Simulation summary

* Ti2SSeTe2 (Pm): optB88-vdW formation energy -1.09 eV/atom
* ZrNi₄Au (F4̄3m): r2SCAN-L formation energy -0.42 eV/atom
* rubidium chloride (RbCl) (R3m): RPA@r2SCAN formation energy -2.22 eV/atom; vs lab value: RbCl (Fm-3m): formation enthalpy = -430.5 kJ/mol (298 K)
* gadolinium orthoaluminate (GdAlO₃) (R3̄c): SevenNet-0 (machine-learned potential) formation energy -3.30 eV/atom; vs lab value: GdAlO3 (perovskite, Pnma): formation enthalpy = -1785 kJ/mol, or -3.7001 eV/atom (298 K)
* HfZrSnTe₆ (P3m1): rVV10 formation energy -0.55 eV/atom
* V₂CO (I4₁/amd): GGA-PBEsol formation energy -1.18 eV/atom
* BaSrMgB₂S₆ (Cm): r²SCAN formation energy -1.46 eV/atom
* Mg₄IrPtAl₂ (P6̄m2): vdW-DF-cx (remark: doubtful: it includes the strain energy of another functional's geometry) formation energy -0.56 eV/atom
* PdSn (Pnma): DFT-LDA (remark: doubtful: it includes the strain energy of another functional's geometry) formation energy -0.58 eV/atom
* Cu2ZnIn2Se3S2 (Cm): r²SCAN formation energy -0.65 eV/atom
* ordered CdS₀.₂Te₀.₆Se₀.₂ (P1): r²SCAN formation energy -0.64 eV/atom
* Pt2PdB (Imma): r²SCAN formation energy -0.21 eV/atom
* ordered Cd₀.₆Hg₀.₄Se₀.₈Te₀.₂ (Cm): vdW-DF (remark: doubtful: it includes the strain energy of another functional's geometry) formation energy -0.43 eV/atom
* mercuric molybdate (HgMoO₄) (C2/c): r²SCAN formation energy -1.58 eV/atom
* SrH₄O₂BrCl (Cm): HSE formation energy -1.56 eV/atom
* In₆AlP₇ (I4̄m2): DFT-LDA (remark: doubtful: it includes the strain energy of another functional's geometry) formation energy -0.26 eV/atom